Calculations on the gas-phase dissociation TaCl4(OMe) → TaCl3(OMe) + Cl with PBE0-D3(BJ)//ωB97X-D3(BJ) (remark: not checked against measurements) yield a 0 K bond dissociation energy of 3.91 eV. With PBE0-D3(BJ), we obtain for the gas-phase reaction TiH(OiPr)3 → Ti(OiPr)2 + iPrOH (remark: not checked against measurements) a 298 K reaction enthalpy of 265.9 kJ mol⁻¹ and a ΔS of reaction at T = 298 K and p = 1 bar of 193 J/(mol K). With r²SCAN+rVV10 on rescaled PBEsol geometries, we obtain for the Co solute atom at the (110) surface of molybdenum in No. 229 (stepped (5 4 1̄) surface without reconstruction, 11.5 Å terraces, steps parallel to [11̄1], one first-layer Mo at the bottom of the step replaced by Co every 8.1 Å along the step) (remark: relaxed with another moment than this method's) a Co magnetic moment of 1.9 μ_B. Calculations on the gas-phase ion-pair formation e⁻ + ZnPh2 → ZnPh⁺ + Ph⁻ + e⁻ with B2GP-PLYP-D3(BJ)//ωB97X-D3(BJ) (remark: not checked against measurements) yield a thermochemical reaction threshold ΔE(0 K) of 9.60 eV. With HISS, we obtain for Cl interstitial in 1:3:6 (In:Ga:Zn) amorphous In-Ga-Zn oxide (EF at the CBM, referenced to ½Cl₂) (remark: a learned potential made the glass; not checked against measurements) a site-to-site standard deviation of the formation energy in charge state -1 of 0.25 eV. With ωB97X-D3(BJ), we obtain for gaseous RuOCl4⁻ (doublet, anion of: tetrachlorooxoruthenium) a Ru partial atomic charge (Hirshfeld) of 0.54 e, an O partial atomic charge (Hirshfeld) of -0.24 e, a lowest Hirshfeld partial charge on any Cl atom of -0.39 e, a most positive Cl net atomic charge by Hirshfeld partitioning of -0.26 e, a spin population (Hirshfeld) of the ruthenium atom of 0.58 and a spin population (Hirshfeld) of the oxygen atom of 0.38. Calculations on the reaction Cl* → Cl(g) (desorption of a radical) at a surface C atom on 4H-SiC(0001̄) that is otherwise covered with H (neighbouring C site occupied by H, cell area 0.98 nm²) with r²SCAN+rVV10 (remark: not checked against measurements) yield a calculated desorption energy of 3.66 eV. With transition-state theory on r²SCAN+rVV10, we obtain for HfCl4 adsorbed on a full inhibitor layer of isopropanol (bound by iPrOH → C3H7O* + ½ H2; 4.0 per nm²), less one molecule per cell, on clean W(110) surface (cell footprint 1.48 nm², gas pressure set to 10 Pa) (remark: not checked against measurements; with estimated vibrations) a base-10 logarithm of the equilibrium fractional coverage of the intact adsorbate at 250 °C, without reactions of -9.9. Calculations on a surface O atom (bonded to 3 Ti, and to Hf of the adsorbate; 0.5 Å below the adsorbate-free surface's top heavy atom) beside the adsorbed product of the step Hf(NMe2)4 → Hf(NMe2)3* + NMe2* on pristine (101) facet of anatase TiO₂ (surface concentration Γ = 0.86 nm⁻²) with r²SCAN+rVV10 (remark: the product may have lower forms) yield a min. O-Ti bond distance of 2.00 Å, a largest bonded O–Ti distance of 2.18 Å and a bond length between surface O and adsorbate Hf of 2.26 Å. Calculations on Ni_6/AlN(101̄0) (clean surface) (lowest-energy isomer identified, without surface reaction) with r²SCAN+rVV10 (remark: this method missed its lab check; the program warned about an electronic state) yield a dissociation energy for loss of one atom as an isolated adatom of 0.77 eV. With rev-vdW-DF2, we obtain for CH₂CHC adsorbed at the (011) face of IrSi with Si termination (axis convention b < a < c) a Bader net charge Q_ads of -0.91 e, a change in work function due to adsorption of one adsorbate per 1.57 nm² of -0.13 eV and a highest-frequency harmonic mode of the adsorbate of 3032 cm-1. Calculations on the reaction MoOF4 → MoF4* + O* on clean Ru(0001) surface (surface cell area 1.01 nm²) with r²SCAN+rVV10 (remark: a structure isn't fully relaxed; an unconfirmed saddle) yield a dTS(Mo–O) of the bond cleaved in the reaction of 2.13 Å and a lower bound on the imaginary frequency of the transition state of 42 cm-1. With ωB97M-V//PBE0-D3(BJ), we obtain for the gas-phase reaction CH3C(CH2)NC(CH3)NCCH2 → CH3C(NH)NCCH2 + CH2CCH2 (remark: not checked against measurements) a ΔHr(T = 298 K) of 134.2 kJ mol⁻¹. Calculations on Tl_Si at the (4,4) quadruple Shockley stacking fault (4SSF) on (0001) in silicon carbide in No. 186 (4H polytype, Zhdanov stacking sequence running towards the silicon face, in the -1 charge state) with r²SCAN (VASP) (remark: not checked against measurements; uncertain by about 0.01 eV from the potential step across the fault) yield a segregation energy (on the site nearest the fault plane, negative if bound, from the bulk's hexagonal site, from the side of the polar fault on which the guest's energy is lower) of 0.118 eV. Calculations on the etch step *Hf + *OH + HI(g) → *Hf-I + H2O(g) (HI turning OH into H2O) on monoclinic HfO₂(001) with 7.6 bridging OH nm⁻² (1.06 nm² supercell) with transition-state theory on HSE06-D3(BJ)//r²SCAN+rVV10 (remark: not checked against measurements; a barrierless path may exist; the products lie above the transition state) yield a log10 of the surface reaction rate constant in s⁻¹ at 25 °C, from the adsorbed state of 10.0, a log10 of the surface reaction rate constant in s⁻¹ at 250 °C, from the adsorbed state of 10.8 and a log10 of the surface reaction rate constant in s⁻¹ at 600 °C, from the adsorbed state of 11.2. Calculations on tetragonal P42/nmc Hf₀.₅Zr₀.₅O₂ with Er substituting 18.8% of the cation sites and charge-compensating vacancies on 4.69% of the O sites (stress-free, Hf₁₃Zr₁₃Er₆O₆₁ SQS supercell, one configuration) with HSE06 on r²SCAN+rVV10 geometries (remark: not checked against measurements; the polar phase is strongly distorted; a more distorted form of the stress-free polar phase is lower; the tetragonal cell is distorted, and is tetragonal only on average; nearer to cubic than to tetragonal; 4f levels left out) yield a highest occupied electronic level measured from that of the polar Pca2_1 structure, with energies lined up at the anions of -0.03 eV and a conduction-band-minimum shift from the polar Pca21 phase's value, anion-aligned of 0.15 eV. With r²SCAN+rVV10, we obtain for the band of the symmetric Ga-C stretch of CH3 bonded to Ga (mixed with the motion of the slab's own bonds; 2 modes per cell) at the reacting site after the step O-H* + GaMe3 → O-GaMe2* + CH4 on α-cristobalite SiO₂(101) slab bearing 4.9 single silanols (≡Si-OH) per square nanometer of surface (1.6 nm² surface cell) (remark: not checked against measurements; the product may have lower forms; less sure, as it couples to atoms that were held) an infrared intensity I⊥ (per cell, field perpendicular to the surface plane) of 8.5 km/mol. Calculations on rutile-phase TiO₂ (coherent (111) epitaxy on IrO₂, film symmetry Cm, indexed on the ideal rutile cell with a ≤ b) with LDA (remark: not checked against measurements; its symmetry isn't settled) yield an a of 4.514 Å, a b-axis lattice constant of 4.514 Å, a unit-cell edge length c of 2.956 Å, a volume per formula unit of 30.10 Å³ and a largest departure of a unit-cell angle from 90° of 1.9 deg. Calculations on wz-GaN with a cation-site Lu concentration of 8.33% ((0001) epitaxial film, -2% biaxial strain, alloy modeled by one Ga₄₄Lu₄N₄₈ SQS) with r²SCAN+rVV10 (remark: not checked against measurements) yield a longitudinal acoustic velocity along c (open circuit) of 7.60 km s⁻¹. Calculations on wurtzite Al0.83Sc0.17N with Y on 8.33% of the cation sites (stress-free, one quasi-random Al36Sc8Y4N48 cell) with r²SCAN+rVV10 yield a Bader charge of Al (average) of 2.49 e, a Bader charge of Y (average) of 1.96 e, a Bader charge of Sc (average) of 1.88 e and a Bader charge of N (average) of -2.35 e. Calculations on thermal AB-cycle ALD of Al₃Sc (A = ScBr₃, B = Al(CH₃)₃) on Al/Sc-terminated Al₃Sc(111) (doses: 10 Pa for 2 s then 100 Pa for 10 s, with 5 s purges) with a mean-field microkinetic model on RPBE//rev-vdW-DF2 (worse than guessing on published processes) (remark: this model missed its lab check; saturation is unsure, as dense layers rebuild the surface; the cycles deposit an excess of the co-reactant's metal, with solid C favoured) yield a net Al GPC at 400 °C of 2.3 atoms/nm² and a net Sc GPC at 400 °C of 0.0078 atoms/nm². With r²SCAN-D4//ωB97X-D3(BJ), we obtain for dissociative electron attachment to gas-phase HfCl₂(OH)₂ producing HfCl₂(OH)⁻ and OH (remark: not checked against measurements) a thermochemical reaction threshold ΔE(0 K) of 4.74 eV. Calculations on gaseous VS (name: vanadium monosulfide) with r²SCAN-D4//ωB97X-D3(BJ) (remark: not checked against measurements) yield a vertical IE of 7.80 eV, an adiabatic ionization energy of 7.80 eV and an electron affinity (vertical) of 1.06 eV. With r²SCAN ΔSCF on r²SCAN+rVV10 geometries, we obtain for an N atom (in N2, which has no bond to the surface; bonded to N; one of 2 alike) of reacted N2O (split into N2 (with no bond to the surface) and O (on Si)) on H-terminated Si₀.₅Ge₀.₅(100)-(2×1) (one H per dimer atom) (surface concentration Γ = 0.82 nm⁻²) (remark: not checked against measurements; one random arrangement of the alloy; other products may be lower) a N 1s core-level shift in the initial-state approximation (referenced to N bonded to N in gas-phase N₂O) of 0.10 eV. With r2SCAN, we obtain for dissolved Fe in NiAl in Pm-3m (rich limits set by the pure elements or spontaneous vacancies, ignoring other compounds) (remark: this method missed its lab check) a Q (V_Al mechanism, equilibrium, Ni-rich, from the most stable site) of 3.15 eV and an activation energy for Al-vacancy-mediated diffusion at equilibrium under Al-rich conditions, referenced to the most stable site of 5.48 eV. With PBE0-D3(BJ)//ωB97X-D3(BJ), we obtain for the gas-phase dissociative ionization e⁻ + SiBr(NMe2) → SiBr⁺ + NMe2 + 2 e⁻ (remark: not checked against measurements) a thermochemical reaction threshold ΔE(0 K) of 11.24 eV. Calculations on the gas-phase reaction SnCl2(py) → SnCl2 + pyridine (py: pyridine) with a collision-limit estimate on r²SCAN-D4//PBE0-D3(BJ) (remark: not checked against measurements) yield a maximum possible log10 k∞ at 200 °C, k∞ in s⁻¹ of 7.2, a maximum possible log10 k∞ at 300 °C, k∞ in s⁻¹ of 9.1 and a maximum possible log10 k∞ at 400 °C, k∞ in s⁻¹ of 10.5. Calculations on an In atom (bonded to 5 O; to 6 O without the defect; 3.03 Å from the defect) at an O vacancy holding one H (charge +1; as H on metal; the missing O was bonded to 2 In and 2 Zn; nearest metals Zn at 1.7 Å, Zn at 2.0 Å, In at 2.1 Å, In at 3.0 Å and In at 3.5 Å) in amorphous InGaZnO₄ quenched at 270 K/ps with r2SCAN (remark: such values missed their lab check, which had only other elements; a learned potential made the glass; the sign means little, as η is near 1) yield a ¹¹⁵In quadrupole coupling C_Q (eQV_zz/h) of 297 MHz and a ηQ of 0.93. With PBE0-D3(BJ)//ωB97X-D3(BJ), we obtain for the gas-phase bond fission of SiH(NCO) yielding Si(NCO) + H (remark: not checked against measurements) a 0 K bond dissociation energy of 2.93 eV. With HSE06 on r²SCAN geometries, we obtain for an In atom (bonded to 6 O; 3.77 Å from the defect) at an O vacancy holding one H (charge -1; as H on metal; the missing O was bonded to 4 Zn; nearest metals Zn at 1.3 Å, Zn at 1.7 Å, Zn at 1.7 Å, Zn at 2.8 Å and In at 3.3 Å) in amorphous oxide of In and Zn in the atomic ratio 1:3 (remark: such values missed their lab check, which had only other elements; a learned potential made the glass; it may ionize in a larger cell; metals trap two of the electrons, and in HSE06 such forms are almost never as stable as charge +1; includes a lasting rearrangement of the glass) a ¹¹⁵In quadrupole coupling C_Q (eQV_zz/h) of -132 MHz. With optB88-vdW//rev-vdW-DF2, we obtain for the dissociation step CCHCHC(ad) → CHCHC(ad) + C(ad) on a C54-TiSi₂(131) slab terminated by Si and Ti atoms (lattice constants a < b < c) (remark: the same calculation in rev-vdW-DF2 missed its lab check; the saddle has no imaginary mode on a rigid slab; the barrier may be too low, as DFT didn't follow the whole path) an activation energy (Ea) relative to the adsorbed reactant state of 1.52 eV. Calculations on C14 SrMg2 in P63/mmc (r2SCAN structure) with PBEsol + Boltzmann transport with a constant mean free path (remark: the same calculation in r2SCAN missed its lab check) yield an ordinary RH at 295 K (H ∥ a, low-field limit, negative if electron-like) of 9.92 ×10⁻¹⁰ m³/C, a RH (ordinary, B → 0, B ∥ c, T = 295 K, negative if electron-like) of 3.77 ×10⁻¹⁰ m³/C and a direction-averaged ordinary low-field Hall coefficient RH at 295 K (negative for electrons) of 7.87 ×10⁻¹⁰ m³/C.